Simulation summary

r²SCAN gives P42/nmc tetragonal Hf0.5Zr0.5O2, Y on 12.5% of cation sites, compensating O vacancies on 3.12% of O sites (-2% biaxial strain relative to the polar phase's (111) plane, lowest-energy orientation for this phase, one Hf14Zr14Y4O62 SQS cell) (remark: not checked against measurements) a computed bandgap (counting any defect levels) of 4.5 eV.

PBE0-D3(BJ)//ωB97X-D3(BJ) gives the gas-phase dissociative ionization e⁻ + Pt(MeCp)HMe2 → Pt(MeCp)Me2 + H⁺ + 2 e⁻ (remark: not checked against measurements) a 0 K thermochemical threshold energy of 16.41 eV.

HSE06 ΔSCF on r2SCAN geometries predicts that V_O–V_Y in cubic Y2O3 (charge -3, on the Y site with 6 O at 2.28 Å, atom: Y with 5 O at 2.21 to 2.42 Å, 2.3 Å from the defect) (remark: such values missed their lab check, which had only other elements) has a ΔEB(Y 3d) relative to the same site in the perfect lattice of -1.65 eV and an Y 3d BE shift referenced to the mean over Y sites in the pristine host of -1.68 eV.

HSE06 on r2SCAN geometries gives 1.4×10²¹ cm⁻³ C-doped GaAlAs2 (P-4m2 host, As-site dopant fraction 6.25%) (ordered-alloy model without spin-orbit coupling, periodic arrangement of neutral dopant atoms, undoped bulk r2SCAN cell dimensions) (remark: this method missed its lab check) an optical band gap widening of the undoped host with the same number of holes in the rigid-band model of 0.389 eV, an optical effective mass of the undoped host at the same hole concentration in the rigid-band approximation of 0.494 m0 and a rigid-band unscreened plasma energy of the pristine host at equal hole density of 1.95 eV.

harmonic transition-state theory on RPBE//rev-vdW-DF2 predicts that the elementary reaction cyclo[C(CH3)CH2CH2CH2CH]_ads → cyclo[C(CH3)CH2CH2CHCH]_ads + H_ads over Si-terminated ZrSi2(021) (axis setting c < a < b) (remark: the reactant is unbound in this method, so this means little) has a log10(k1/s⁻¹), forward step, T = 200 °C of 2.6, a log10(k1/s⁻¹), forward step, T = 300 °C of 4.4 and a log10(k1/s⁻¹), forward step, T = 400 °C of 5.7.

LAK on r2SCAN geometries gives a Ga atom (bonded to 4 O; 3.98 Å from the defect) at an O vacancy holding two H (charge +2; as one H on metal and a hydroxyl; the missing O was bonded to 2 Ga and 1 Zn; nearest metals Ga at 1.7 Å, Ga at 1.9 Å, Zn at 2.3 Å, Zn at 2.7 Å and Ga at 3.4 Å) in amorphous Ga-Zn oxide (Ga:Zn = 1:1) (remark: such values missed their lab check; a learned potential made the glass) a ⁷¹Ga quadrupolar coupling constant C_Q of -9.6 MHz.

r2SCAN+rVV10 gives the reaction Hf-O + HBr → Hf-Br + H-O of one molecule with one Hf-O bond in Hf2Si2O5N2 (amorphous) (for one typical Hf–O bond of length 2.09 Å, Hf bound to 5 O and 2 N, departing O bound to 3 Hf, Hf–O–Hf angles of 99° and 132° to this bond) (remark: this method missed its lab check on reaction energies; a learned potential made the glass; other bonds change too; the search is unsure in glasses with a metal; the molecule splits at another bond first; the attacked bond doesn't fully break) a Gibbs energy of reaction ΔrG (25 °C, all partial pressures 1 bar) of 2.38 eV, a Gibbs energy of reaction ΔrG (400 °C, all partial pressures 1 bar) of 3.03 eV and a Gibbs energy of reaction ΔrG (900 °C, all partial pressures 1 bar) of 3.86 eV.

transition-state theory on rev-vdW-DF2//r2SCAN+rVV10 gives the etch step CF4(g) → CF3 (on 1 P) + F (on 1 In) (CF4 breaking its C-F bond) on (110)-oriented InP with a clean surface (simulation cell with a 1.47 nm² cross-section parallel to the surface) (remark: not checked against measurements) a log10 of the rate per vacant site in s⁻¹ for barrier crossing from the gas phase, 1 Torr and 25 °C of -30.9, a log10 of the rate per vacant site in s⁻¹ for barrier crossing from the gas phase, 1 Torr and 250 °C of -16.4, a log10 of the rate per vacant site in s⁻¹ for barrier crossing from the gas phase, 1 Torr and 600 °C of -8.4, a log10 of the first-order rate constant in s⁻¹ for reaction of the adsorbed reactant at 25 °C of -23.2 and a log10 of the first-order rate constant in s⁻¹ for reaction of the adsorbed reactant at 250 °C of -7.9.

HSE06 gives a vacancy of As in zinc-blende AlAs (F-43m) (net spin 1 μB at charge +2 and 0 μB at charge +1) (remark: one charge is never the lowest (negative U); such energies were too low in their lab check) a vertical luminescence energy for conduction-band electron capture, initial defect charge +2 of 1.21 eV and a vertical hole photoionization energy of the defect in charge state +2 of 0.87 eV.

HSE06 predicts that Mn on Ga's site next to a vacancy of N in wurtzite GaN (P63mc) (charge +1, spin 2, about Cs symmetry, nucleus: Ga with 4 N at 1.94 to 1.98 Å, 3.25 Å from the atom with the most spin) has a CQ(⁶⁹Ga) of 10.5 MHz, an EFG asymmetry parameter η of 0.22, a spin density integrated over the atom's Voronoi cell of 0.007 electrons, an atomic s spin population ρs (PAW sphere) of 0.004 electrons and a p-orbital spin population in the atom's PAW sphere of 0.005 electrons.

HSE06 predicts that N_O–Si_Al in α-Al2O3 (charge -1, spin 1/2, about C1 symmetry, nucleus: Al with 5 O at 1.87 to 2.01 Å and 1 N at 1.92 Å, 3.25 Å from the atom with the most spin) (remark: this charge is never the stable one; the isotropic part lacks core polarization) has a ²⁷Al isotropic hyperfine coupling constant of 19.8 MHz and an axial part b of the aluminum-27 hyperfine interaction (A∥ = A_iso + 2b) of 1.00 MHz.

r2SCAN on a learned potential's geometries gives an additional N atom in a-Ru37Ta37N26 (avg. across cells) (remark: a learned potential made the glass; too high, as those sites weren't relaxed in DFT) a median of the other sites' energies referenced to the most stable site of 2.00 eV.

RPBE on r2SCAN geometries predicts that an In_N center in V2N (P-31m, #162) (lowest-energy inequivalent site) (remark: not checked against measurements) has a solution energy of In relative to bulk In and N2 of 8.83 eV.

r²SCAN gives a freestanding 2.9 nm (100) film of TaC (Fm-3m, #225) (decomposed using atomic-sphere projections, conduction along [011] at 300 K, film of 13 atomic planes) a ballistic conductance projected onto layer 7 from the top (Ta + C), normalized to the total of 7.3 %.

r2SCAN ΔSCF on r2SCAN+rVV10 geometries predicts that a surface Ti atom (bonded to 8 Si, and to F of the adsorbate; level with the adsorbate-free surface's top heavy atom) beside intact adsorbed SiF2 on clean (001) face of TiSi2 in the C54 structure (θ = 0.64 nm⁻²) (remark: its lab check passed, but had no case like this; the thin slab distorts; the surface is metastable, as it has a lower form; its calibration, in a metal, may not carry over; a bond of the surface opens) has a BE(Ti 2p3/2) relative to the Fermi edge with single-line experimental calibration of 454.03 eV.

RPBE//rev-vdW-DF2 predicts that the reaction 2 MoCp2Cl2(g) + 10 N2H4(g) → Mo(s) + MoCl4(g) + 20 HCN(g) + 20 H2(g) (remark: this method missed its lab check, putting depositions too far uphill) has a ZPE-uncorrected reaction energy (electronic energies only) of 18.08 eV, a ΔG at 200 °C with each gas at 1 bar of -7.82 eV, a ΔG at 300 °C with each gas at 1 bar of -12.01 eV and a ΔG at 400 °C with each gas at 1 bar of -16.25 eV.

LDA on r2SCAN+rVV10 geometries predicts that a free-standing (111) film of 2 cation layers cut from polar orthorhombic (Pca21) HfO2 (polar axis c, 1×2 cell, with 1 × (O²⁻ added on the positive face and O²⁻ taken off on the negative face) per 90 Å² cell, faces named by its polarization as cut) (remark: not checked against measurements; the film left that phase as it relaxed, and what it became depends on the search) has a surface excess energy per unit area relative to the parent crystal, averaged over both sides of 1.373 J/m^2, an energy difference E − Em (m: bulk monoclinic P21/c phase) of 1010.8 meV per cation, an E(film with charges on its faces) − E(bare film), per charge pair of -1.712 eV and a vacuum-level shift on going from the negatively to the positively polarised face of 0.03 eV.

LDA on r2SCAN+rVV10 geometries predicts that a freestanding (-111)-oriented monoclinic Hf0.5Zr0.5O2 (P21/c) thin film with a thickness of 6 cation layers (Hf and Zr in alternate planes, bare, doped with 1 La for Hf and 1 F for O per 44 Å² cell, dopants in the outermost cation layer) (remark: not checked against measurements) has a lanthanum dissolution energy (hexagonal La2O3 + HF in, monoclinic HfO2 + H2O out) of -2.479 eV per La and a ΔE_vac(doped) − ΔE_vac(undoped) with ΔE_vac taken as dopant-side face minus far face of -0.86 eV.

harmonic transition-state theory on rev-vdW-DF2 predicts that MoO2Br2* → MoO2Br* + Br* on I-precovered, Si-terminated Mo3Si(110) (5.9 I/nm²) (1.35 nm² of surface per periodic cell) (remark: this method missed its lab check on clean surfaces' barriers; the layer rearranges into a higher form than its reference, and a lower one may exist; the barrier may be far too high, as the path may not begin at the reactant's lowest pose; only an estimate, as no saddle converged; may be too fast, as any rise to the separated fragments isn't counted) has a log10(k1/s⁻¹), forward step, T = 200 °C of 8.5, a log10(k1/s⁻¹), forward step, T = 300 °C of 9.2 and a log10(k1/s⁻¹), forward step, T = 400 °C of 9.7.

PW6B95-D3(BJ)//ωB97X-D3(BJ) predicts that the product complex of the gas-phase ligand exchange Hf(N(CH3)2)4 + SiH2Cl2 → Hf(N(CH3)2)3Cl + SiH2ClN(CH3)2 (in the singlet electronic state) (remark: not checked against measurements) has an enthalpy relative to the separated reactants at 298 K of -143.0 kJ/mol.

ωB97X-D3(BJ) gives the gas-phase protolysis B(CH3)3 + CH3C(O)OH → B(CH3)2(OC(CH3)(O)) + CH4 a ΔrS(298 K, 1 bar) of -25.2 J/(mol K) and a ZPE contribution to the enthalpy of reaction of -0.8 kJ/mol.

detailed balance with unit sticking on RPBE//rev-vdW-DF2 predicts that Al(CH3)F2 on Al-terminated Ni2Al3(10-11) (remark: the same calculation in rev-vdW-DF2 missed its lab check on binding energies) has a log10 k_des(200 °C) in s⁻¹ of -0.6, a log10 k_des(300 °C) in s⁻¹ of 2.5 and a log10 k_des(400 °C) in s⁻¹ of 4.7.

HISS predicts that interstitial oxygen near the 4H-SiC(11-20)/SiO2 interface (0.6 Å from interface 1 on the a-SiO2 side, q = +2: 2 Si neighbours, q = -2: 2 Si neighbours, EF = E_VBM(4H-SiC), O2 molecule as reference) (remark: one site in one model; its rebonding leaves an atom further out short of a bond; its depth differs with its charge; not checked against measurements) has a ΔHf (q = -1) of 1.39 eV.

r²SCAN gives an O atom (bonded to 1 In, 1 Ga and 1 Zn; 3.58 Å from the defect) at interstitial H (charge -1; as a hydroxyl; nearest metals Ga at 2.5 Å, Zn at 2.5 Å, Ga at 2.5 Å, Ga at 2.5 Å and Ga at 2.7 Å) in a-In–Ga–Zn–O with cation ratio In:Ga:Zn = 1:4:1 (remark: such values missed their lab check; a learned potential made the glass; metals trap two of the electrons, and in HSE06 such forms are almost never as stable as charge +1; includes a lasting rearrangement of the glass) a ¹⁷O C_Q of 5.55 MHz and an EFG asymmetry parameter η of 0.17.